Calculated properties

SnS₂(0001)/hexagonal BN(0001) interface by r2SCAN+rVV10 with HSE06 band edges → valence offset (film less substrate) -0.601 eV, conduction offset (film less substrate) -3.83 eV
BaAgSb(101̄2) on SnO₂(100) by r2SCAN+rVV10 → work of separation 1.21 J/m², shortest distance across 2.40 Å, interface dipole -2.28 eV
Ag(110)/Cu₃NbSe₄(110) Schottky contact, coincidence cell 2 by r2SCAN+rVV10 with HSE06 band edges (remark: this method failed a lab check: a barrier's change between two metals on one substrate) → electron barrier 0.831 eV, hole barrier 1.32 eV
MgPdF₆(112̄0) on tetragonal GeO₂(100) by r2SCAN+rVV10 → work of separation 0.620 J/m², shortest distance across 2.00 Å, interface dipole -0.261 eV
P63/mmc Cr2AlC(0001) on R-3m YOF(0001) by r2SCAN+rVV10 with HSE06 band edges (remark: this method failed a lab check: a barrier's change between two metals on one substrate) → electron barrier 2.17 eV, hole barrier 4.49 eV
Mo₃Cu on a ZrO₂ substrate by r2SCAN meta-GGA (remark: a learned potential made the glass; this method failed a lab check: effective work function on HfO₂) → effective work function 4.02 eV
CaMg₂As₂(101̄1) on orthorhombic CsPbBr₃(010) by r2SCAN+rVV10 → work of separation 0.653 J/m², shortest distance across 2.60 Å, interface dipole -1.13 eV
Al(110) on CoSi₂(110), coincidence cell 4 by r2SCAN+rVV10 → work of separation 2.34 J/m², shortest distance across 2.30 Å, contact potential -0.918 eV